Simulation summary

Formula  Space group  Method  Lowest optical phonon at the zone centre (negative if imaginary) [cm⁻¹]
In3P2As  I-4m2  PBE  53.07